DFT results

Compound & Space group & Case & Method & Remark & Result \\
\hline
amorphous HfO$_{2}$ with 6.7×10¹⁴ OH/cm² & - & reaction OH* + PhPO3H2 → C6H6O3P* + H2O (with further changes of bonds; PhPO3H2 = phenylphosphonic acid), 1.19 nm² cell & HSE06-D3(BJ)//r2SCAN+rVV10 & not checked against measurements; one patch of a glass that a learned potential made; the gaseous product is hardly bound there & reaction energy before product desorption, relative to the separated reactants -2.16 eV \\
α-quartz SiO2 & P3221 & C on O's site next to interstitial H, charge +1, C1 symmetry & RPBE at r2SCAN's lattice & - & length of the defect's C-H bond 1.096 Å \\
amorphous In-Ga-Zn oxide (In:Ga:Zn = 2:1:2) & - & O atom (bonded to 2 In, 1 Ga and 1 Zn; 2.86 Å from the defect) at interstitial H (charge -1; as a hydroxyl; nearest metals Ga at 2.5 Å, Ga at 2.6 Å, Zn at 2.7 Å, Zn at 2.7 Å and Zn at 3.0 Å) & r2SCAN & such values missed their lab check; a learned potential made the glass; it may ionize in a larger cell; metals trap two of the electrons, and in HSE06 such forms are almost never as stable as charge +1; includes a lasting rearrangement of the glass & ¹⁷O QCC (C_Q) -1.76 MHz; asymmetry parameter of the nuclear quadrupole interaction 0.30 \\
gaseous CH2FO⁻ & - & singlet, anion of: fluoromethoxy radical & ωB97X-D3(BJ) & - & Hirshfeld charge on F -0.37 e; CH$_{2}$ group charge (Hirshfeld) -0.12 e; Hirshfeld charge on O -0.52 e \\
reaction Ir(cod)(Cp)* → Ir(cod)* + (Cp)* on Ir(111) & - & cod: 1,5-cyclooctadiene & harmonic transition-state theory on optB88-vdW//rev-vdW-DF2 & the same calculation in rev-vdW-DF2 missed its lab check on barriers; the saddle is mainly another motion than the bond's breaking & log10 of the forward rate constant in s⁻¹ at 200 °C 3.0; log10 of the forward rate constant in s⁻¹ at 300 °C 4.9; log10 of the forward rate constant in s⁻¹ at 400 °C 6.2; lg(k$_{rev}$/s⁻¹) at 300 °C, site-normalised, unit coverages -18.8; log10 of the fraction of gas-phase collisions with the surface that lead to reaction at 300 °C -1.7 \\
cleavage of chlorine from surface-bound AlCl3F, with AlCl2F and Cl both staying adsorbed, on Al3Ta(110) terminated by aluminum & - & - & harmonic transition-state theory on RPBE//rev-vdW-DF2 & - & log10 of the forward rate constant in s⁻¹ at 200 °C 12.5; log10 of the forward rate constant in s⁻¹ at 300 °C 12.5; log10 of the forward rate constant in s⁻¹ at 400 °C 12.5; lg(k$_{rev}$/s⁻¹) at 300 °C, site-normalised, unit coverages 9.5 \\
amorphous phase of In-Ga-Zn-O with 3:1:1 cation stoichiometry & - & O atom (bonded to 4 In at 2.14 to 2.21 Å), defect-free, quenched sample 1 & r2SCAN & such values missed their lab check; a learned potential made the glass & ¹⁷O QCC (C_Q) 1.11 MHz; asymmetry parameter of the nuclear quadrupole interaction 0.45 \\
amorphous GaF$_{3}$ & - & top Ga atom (originally bonded to 5 F) carrying 1 Cl (the surface has 1 F fewer), 1.39 nm² cell & r2SCAN+rVV10 & one site of one small amorphous model & atomic charge of Ga from Bader analysis 2.02 e; outward displacement Δz of the gallium atom 0.04 Å; minimum Ga-surface bond length 1.83 Å; CN of Ga to the surface (remaining bonds, excluding ligands) 4 \\